DFT results

subsurface interstitial F under the Mo/Si-terminated tetragonal MoSi2(110) surface, 1.9 F atoms/nm², most stable site 2.15 to 4.3 Å deep
functional: rev-vdW-DF2
remark: this method missed its lab check on pure metals; metastable, as a structure with a displaced host atom lies over 1 eV lower
ΔE_abs(F) vs. HF(g) − ½ H2(g) (< 0 exothermic): 4.34 eV
energy relative to the F adatom: 5.41 eV

subsurface interstitial P under the Co/Si-terminated CoSi2(110) surface, 1.2 P atoms/nm², most stable site up to 2.15 Å deep
functional: BEEF-vdW on rescaled rev-vdW-DF2 geometries
remark: the same calculation in rev-vdW-DF2 missed its lab check on pure metals
energy of absorption per P atom from PH3 gas with release of 3/2 H2 gas (negative if exothermic): 2.25 eV
energy relative to the P adatom: 3.23 eV

subsurface F interstitial at the Si-terminated IrSi(011) surface, axes b < a < c, 1.3 F atoms/nm², most stable site 2.15 to 4.3 Å deep
functional: rev-vdW-DF2
remark: this method missed its lab check on pure metals; a whole plane shifted sideways, so it may depend on the slab's size
ΔE_abs(F) vs. HF(g) − ½ H2(g) (< 0 exothermic): 2.97 eV
energy relative to the F adatom: 4.60 eV

subsurface O interstitial in TiN(100), 1.4 O atoms/nm², most stable site up to 2.15 Å deep
functional: rev-vdW-DF2
remark: this method missed its lab check on pure metals; a host atom moved far off its site
O absorption energy relative to H2O(g) − H2(g) (negative if exothermic): 2.69 eV
energy relative to the O adatom: 3.21 eV

subsurface interstitial N under the Si-terminated PtSi(011) surface, axes b < a < c, 1.3 N atoms/nm², most stable site up to 2.37 Å deep
functional: r2SCAN+rVV10 on rescaled rev-vdW-DF2 geometries
remark: the same calculation in rev-vdW-DF2 missed its lab check on pure metals; a whole plane shifted sideways, so it may depend on the slab's size
energy of absorption per N atom from NH3 gas with release of 3/2 H2 gas (negative if exothermic): 2.09 eV

subsurface interstitial C under the Al-terminated Al3Ti(110) surface, 1.4 C atoms/nm², most stable site up to 2.15 Å deep
functional: BEEF-vdW on rescaled rev-vdW-DF2 geometries
remark: the same calculation in rev-vdW-DF2 missed its lab check on pure metals
ΔE_abs of C vs. gas-phase CH4 − 2 H2 (negative = exothermic): 1.34 eV
energy relative to the C adatom: -0.95 eV

sulfur interstitial in the subsurface region of Mo(100), 1.3 S atoms/nm², most stable site 2.15 to 4.3 Å deep
functional: RPBE on rescaled rev-vdW-DF2 geometries
remark: the same calculation in rev-vdW-DF2 missed its lab check on pure metals
S absorption energy relative to H2S(g) − H2(g) (negative if exothermic): 3.76 eV
energy relative to the S adatom: 6.64 eV